{"formula": "trigonal CaGaGeH", "sg": "No. 156", "case": "(112̄0) surface plane, film thickness 6.2 Å", "xc": "LAK", "remark": "doubtful: it includes the strain energy of another functional's geometry", "surface energy [J/m2]": 0.76}
{"formula": "monoclinic FeNi₄ intermetallic", "sg": "No. 12", "case": "(100) surface plane, film thickness 10.8 Å", "xc": "PBE", "surface energy [J/m2]": 2.27}
{"formula": "MnP-type zirconium monotelluride", "case": "(010) surface plane, film thickness 7.5 Å", "xc": "PBEsol", "surface energy [J/m2]": 1.09}
{"formula": "rhombohedral B₂NP", "sg": "No. 160", "case": "(112̄0) surface plane, film thickness 7.2 Å", "xc": "r2SCAN", "surface energy [J/m2]": 0.57}
{"formula": "rhombohedral AuInSn intermetallic", "sg": "No. 166", "case": "(0001) surface plane, film thickness 7.6 Å", "xc": "r2SCAN", "surface energy [J/m2]": 0.43}
{"formula": "NiAgAl2", "sg": "R-3m", "case": "(11-20) surface, 8.4 Å film", "xc": "r²SCAN+rVV10", "remark": "doubtful: it includes the strain energy of another functional's geometry", "surface energy [J/m2]": 1.59}
{"formula": "tetragonal zirconium silver germanide ZrAgGe", "sg": "No. 139", "case": "(001) surface plane, film thickness 7.2 Å", "xc": "PBE", "remark": "doubtful: it includes the strain energy of another functional's geometry", "surface energy [J/m2]": 1.33}
{"formula": "hexagonal BaS (barium sulfide)", "sg": "No. 194", "case": "(112̄0) surface plane, film thickness 6.6 Å", "xc": "PBE", "remark": "doubtful: it includes the strain energy of another functional's geometry", "surface energy [J/m2]": 0.64}
{"formula": "Hf2TiCN2", "sg": "Imm2", "case": "(010) surface, 9.0 Å film", "xc": "LDA", "remark": "doubtful: it includes the strain energy of another functional's geometry", "surface energy [J/m2]": 1.96}
{"formula": "cubic NiCu₂ intermetallic", "sg": "No. 225", "case": "(110) surface plane, film thickness 11.4 Å", "xc": "MEAM (force field)", "surface energy [J/m2]": 1.00}
{"formula": "orthorhombic Ti₂CN", "sg": "No. 59", "case": "(001) surface plane, film thickness 18.1 Å", "xc": "PBE", "remark": "doubtful: it includes the strain energy of another functional's geometry", "surface energy [J/m2]": 3.68}
{"formula": "monoclinic Co₂GeSi", "sg": "No. 12", "case": "(100) surface plane, film thickness 11.6 Å", "xc": "PBEsol", "remark": "doubtful: it includes the strain energy of another functional's geometry", "surface energy [J/m2]": 2.03}